Computed values

* MnVFe<sub>10</sub> (C2/m, #12): PET-OMat-S (machine-learned potential) formation energy per atom -0.03 eV per atom
* SiC (Ama2, #40): DFT-HSE06 formation energy per atom 0.82 eV per atom; vs observed: SiC (cubic, beta, F-43m): formation enthalpy = -65.3 kJ/mol (298.15 K)
* Mg<sub>2</sub>ZnAs<sub>2</sub> (P3m1, #156): vdW-DF-cx formation energy per atom -0.49 eV per atom
* SbGaO<sub>2</sub>S (P4mm, #99): DFT-HSE06 formation energy per atom -1.18 eV per atom
* Mg<sub>3</sub>Y<sub>2</sub>Lu (P4/mmm, #123): DFT-HSE06 formation energy per atom -0.12 eV per atom
* RbKNaP (F-43m, #216): SCAN+rVV10 formation energy per atom -0.34 eV per atom
* MgZn2S2Se (I-4m2): SOGGA formation energy per atom -0.90 eV per atom
* Ba<sub>2</sub>Ag<sub>2</sub>SeTeH<sub>2</sub> (P4mm, #99): DFT-HSE06 formation energy per atom -0.90 eV per atom